First-principles data

crystal  symmetry  system  functional  result
MnCo₂Ga₃  P4/mmm  -  DFT (PBEsol)  mean density of states in a window of roughly ±0.2 eV centred on EF 0.435 states/eV per atom; spin polarisation of the electronic states near the Fermi level -6.89 %; largest single-site spin moment (m_max) 2.325 Bohr magnetons
LaMnSbO₆  P312  under biaxial strain of +1% in the (0001) plane  DFT (PBEsol)  net spin moment 0.33 μB per atom
Sc₃CoIn₃Ge₂  P6̄2m  -  DFT (PBEsol)  calculated bandgap energy 0.00 eV
CaSn2O5  C2/c  -  r2SCAN meta-GGA  mean atomic volume 14.1 Å^3/atom
NbHf2Se2Te4  P3m1  -  DFT (PBEsol)  mean density of states in a window of roughly ±0.2 eV centred on EF 0.621 states/eV per atom
Hf₂FeIr₃  Cmmm  uniaxial [001] strain of -0.75%  r2SCAN meta-GGA  net spin moment 0.45 μB per atom
InGa4As3Sb2  Imm2  -  MACE-MPA-0 (machine-learned potential)  mean atomic volume 27.3 Å^3/atom
MnRhPtNi  Pmmm  -  DFT (PBEsol)  mean density of states in a window of roughly ±0.2 eV centred on EF 1.077 states/eV per atom; mean carrier speed at the Fermi energy 2.897 10⁵ m/s; spin polarisation of the electronic states near the Fermi level 39.97 %; largest single-site spin moment (m_max) 2.994 Bohr magnetons
La2Si2O7  C2/m  at 10 GPa  LC-ωPBE  calculated bandgap energy 11.76 eV
TmCd3  Pm-3m  -  r2SCAN meta-GGA  E_f -0.23 eV atom⁻¹
MgZn5Se2Te4  P3m1  -  PET-OMat-S (machine-learned potential)  E_f -0.59 eV atom⁻¹
WMoIrCu  Pmm2  +2% uniaxial strain along [010], other dimensions held  vdW-DF2  mean density of states in a window of roughly ±0.2 eV centred on EF 0.689 states/eV per atom; mean carrier speed at the Fermi energy 4.162 10⁵ m/s